First-principles data

Calculations on substitutional Ti on the Hf site (Ti_{Hf}) in ferroelectric orthorhombic HfO2 (charge +2, spin 1, about C1 symmetry, nucleus: Hf with 7 O at 2.10 to 2.22 Å, 3.26 Å from the atom with the most spin) with DD-PBE0 on HSE06 geometries (remark: hardly checked against measurements for such a metal; a lower, rearranged state exists; the electron may be partly the host's own; the isotropic part lacks core polarization) yield a ¹⁷⁷Hf isotropic hyperfine parameter a_iso of -6.83 MHz and a ¹⁷⁷Hf anisotropic hyperfine parameter b (A∥ = a + 2b) of -0.27 MHz.